Calculations on interstitial hydrogen near the interface of a pseudomorphic Si0.75Ge0.25 layer on Si(001) (interface 1, 6.8 Å deep in Si, 2 bonded Si neighbours when charged +1, 1 when charged -1) with HISS (remark: one site in one model; shallow levels aren't counted) yield a lowest-energy charge state with the Fermi level at the Si0.75Ge0.25 valence band edge of 1 e and a thermodynamically stable charge state at EF = E_CBM in Si0.75Ge0.25 of -1 e. With DFT (PBEsol), we obtain for a TiO2/ZrO2 superlattice (rutile phase, (110) stacking) (alternating 1 and 3 cation layers, stress-free, space group Pm, axes of the ideal rutile cell with a ≤ b) (remark: the same calculation in PBEsol on the r2SCAN+rVV10 structure missed its lab check) a high-frequency dielectric constant along a of 5.21, an ε∞ along b of 5.21 and a high-frequency relative permittivity parallel to the c axis of 5.75. With DFT (PBEsol), we obtain for the fcc Cu(111)/B (3 atoms/nm²)/fcc Cu(111) interface (stacking from bottom to top, close-packed rows parallel, leads aligned) (remark: the same calculation in r2SCAN missed its lab check; an idealized interface) a smallest work of separation among the possible fracture planes of 3.20 J m-2. With rev-vdW-DF2, we obtain for AlFI/RhAl(110) with mixed Al/Rh termination (remark: a pose with a barely broken bond is lower; some starts fell apart, so it may be short-lived) a shortest Al–Rh bond length between adsorbate and surface of 2.34 Å, a shortest I–Rh bond length between adsorbate and surface of 2.81 Å, a length of the Al–F bond in the adsorbed state of 1.66 Å and a length of the Al–I bond in the adsorbed state of 2.67 Å. With LAK on r²SCAN geometries, we obtain for a Zn atom (neighbours O at 1.85, 1.97 and 2.02 Å; nearest metal Zn at 2.97 Å; 4.24 Å from the defect) at an O vacancy holding one H (charge 0; as H on metal; the missing O was bonded to 1 In and 2 Ga; nearest metals Ga at 1.7 Å, In at 2.3 Å, Ga at 2.5 Å, Ga at 3.5 Å and Zn at 3.6 Å) in low-density a-InGaZnO4 (ρ = 5.53 g/cm³) (remark: not checked against measurements; a learned potential made the glass; it may ionize in a larger cell; the isotropic part lacks core polarization; this form is never the stable one in HSE06) a ⁶⁷Zn Fermi contact coupling constant of 112 MHz, a ⁶⁷Zn hyperfine principal value (smallest in magnitude) of 103 MHz, a ⁶⁷Zn hyperfine tensor eigenvalue of second-largest magnitude of 106 MHz and a principal value of A(⁶⁷Zn) with the largest magnitude of 127 MHz. With r²SCAN+rVV10, we obtain for PH3 on the bare aluminum (111) surface (molecularly adsorbed at 0.91 per nm²) (remark: this method missed its lab check) an adsorption energy, defined as E(adsorbate/surface) − E(surface) − E(free adsorbate) of -0.45 eV. Calculations on Zn on Mo's site in 2H-MoSe2 (P63/mmc) with r²SCAN+rVV10 (remark: the spin is unsure) yield a number of singly occupied orbitals in the +1 charge state of 1, a number of singly occupied orbitals in the -2 charge state of 2, a μ_Zn in the PAW sphere at defect charge state q = +1 of 0.01 μ_B and a μ_Zn in the PAW sphere at defect charge state q = -2 of 0.01 μ_B. Calculations on the gas-phase dissociative ionization e⁻ + CoClBr2 → CoClBr⁺ + Br + 2 e⁻ with PBE0-D3(BJ)//ωB97X-D3(BJ) (remark: not checked against measurements) yield a 0 K thermochemical limit for the reaction of 11.62 eV. Calculations on an isolated system of one neutral zinc atom and one neutral rhodium atom (lowest electronic state obtained, classical binary collision, repulsive part of the potential only, energy in the centre-of-mass frame) with scalar-relativistic MP2 (remark: not checked against measurements; less sure, as one determinant describes the pair poorly) yield a momentum-transfer cross section at 100 eV of 4.13 Å², a momentum-transfer cross section at 300 eV of 2.61 Å² and a momentum-transfer cross section at 1000 eV of 1.43 Å². Calculations on a Ga atom (neighbours O at 1.76, 1.85 and 1.90 Å; H at 1.56 Å; nearest metal Ga at 3.09 Å; 1.56 Å from the defect) at an O vacancy holding one H (charge +1; as H on metal; the missing O was bonded to 4 Ga; nearest metals Ga at 1.8 Å, Ga at 2.1 Å, Ga at 2.2 Å, Ga at 2.3 Å and Ga at 3.4 Å) in amorphous Ga2O3 with HSE06 ΔSCF on r²SCAN geometries (remark: not checked against measurements; a learned potential made the glass; without the cell's charged background, about 0.2 eV higher per unit of positive charge) yield a Ga 2p core-level shift (CLS) from the mean Ga binding energy in the pristine film of 0.01 eV. With ωB97M-V//ωB97X-D3(BJ), we obtain for the gas-phase dissociation HfCl2(OMe)⁺ → HfCl(OMe)⁺ + Cl (remark: not checked against measurements) an energy change on dissociation at 0 K of 4.88 eV. With HSE06 ΔSCF on r²SCAN geometries, we obtain for an In substitutional next to a Se substitutional in Si (silicon) (charge +1, atom: In with 3 Si at 2.50 Å and 1 Se at 2.77 Å, part of the defect) (remark: such values missed their lab check, which had only other elements; one k-point can split like atoms by about 0.3 eV) an In 3d core-level shift with respect to In_Si in the -1 charge state of 1.26 eV. Calculations on the Si–H cleavage reaction of SiHF2-H with OH⁻ in water (1 M etchant, 3 more waters treated explicitly, associative channel, distinct from the lowest-lying path found) with PBE0-D3(BJ)/SMD//B3LYP-D4 (remark: this method missed its lab check; rough, as a constrained structure stands in for a saddle) yield an activation free energy at 25 °C (largest rise from the reactants or any earlier minimum) of 76.6 kJ/mol. Calculations on tungsten-doped SnO2 (P42/mnm) with [W_Sn] = 8.6×10²⁰ cm⁻³ (3.12% of that sublattice) (periodically repeated neutral dopants, lattice constants fixed at the undoped r2SCAN values, no SOC) with LAK on r²SCAN geometries (remark: the same calculation in HSE06 missed its lab check) yield a m*_opt (electrons) of 0.389 m0 and an intraband plasma frequency of 1.75 eV. With RPBE//rev-vdW-DF2, we obtain for acac adsorbed on Ru(10-11) (acac: acetylacetonate) (remark: the same calculation in rev-vdW-DF2 missed its lab check) a ΔE_form with CH4, H2O and H2 gases as the energy reference of 5.75 eV. Calculations on an isolated system of one neutral strontium atom and one neutral tantalum atom (lowest-energy electronic state found) with scalar-relativistic r²SCAN yield an energy gap between the two lowest electronic configurations found at 1.3 Å of 0.82 eV, an energy gap between the two lowest electronic configurations found at 1.4 Å of 0.29 eV, an energy gap between the two lowest electronic configurations found at 1.5 Å of 0.11 eV, an energy gap between the two lowest electronic configurations found at 1.6 Å of 0.32 eV, an energy gap between the two lowest electronic configurations found at 1.8 Å of 0.09 eV and an energy gap between the two lowest electronic configurations found at 2 Å of 0.23 eV.